Crystal; Space group; Functional; Remark; Result
Fe7Ge4; Cmcm; r2SCAN meta-GGA; the magnetic order is undecided; magnetic moment per atom 1.14 μB/atom
K2P4SnZn3; C222; r²SCAN+rVV10; -; calculated min. direct gap 0.62 eV